HCOOH(ad) → CHOH(ad) + O(ad) on EtCp/Rh(111) (EtCp precoverage 1.9 × 10¹⁴ cm⁻²) (slab cell with a surface area of 1.57 nm²) was studied in harmonic transition-state theory on RPBE//rev-vdW-DF2 (remark: any barrier to entering the layer is left out), where its common logarithm of the reaction probability per surface collision from the gas phase at 300 °C, layer blocking not included equals -13.2. the conversion of adsorbed Ru(acac)2(CO)2 into adsorbed Ru(acac)2(CO) plus adsorbed CO on Ru(0001) covered beforehand with 12.6 Si per nm² (1.59 nm² cell, acac: acetylacetonate) was studied in harmonic transition-state theory on optB88-vdW//rev-vdW-DF2 (remark: the same calculation in rev-vdW-DF2 missed its lab check on clean surfaces' barriers; the layer has a lower arrangement that the search missed; the search may have missed a lower arrangement of the layer; DFT didn't follow the whole path; may be too fast, as any rise to the separated fragments isn't counted), where its base-10 logarithm of the reactive sticking coefficient at 300 °C equals -6.1. MoOCl3* → MoCl3* + O* on Mo(110) with 10.7 × 10¹⁴ O atoms/cm² present beforehand (slab cell with a surface area of 1.12 nm²) was studied in harmonic transition-state theory on optB88-vdW//rev-vdW-DF2 (remark: the same calculation in rev-vdW-DF2 missed its lab check on clean surfaces' barriers; the layer has a lower arrangement that the search missed; the barrier may be far too high, as the path may not begin at the reactant's lowest pose; the layer rearranges into a higher form than its reference, and a lower one may exist; only an estimate, as no saddle converged; may be too fast, as any rise to the separated fragments isn't counted), where its common logarithm of the reaction probability per surface collision from the gas phase at 300 °C, layer blocking not included equals 0.0. Within harmonic transition-state theory on optB88-vdW//rev-vdW-DF2, HCHO* → HCO* + H* on Ir(111) precovered with 2.9 CH2CHCH2/nm² (slab cell with a surface area of 1.03 nm²) (remark: the same calculation in rev-vdW-DF2 missed its lab check on clean surfaces' barriers; any barrier to entering the layer is left out; the saddle is mainly another motion than the bond's breaking) is found to have a common logarithm of the reaction probability per surface collision from the gas phase at 300 °C, layer blocking not included of 0.0.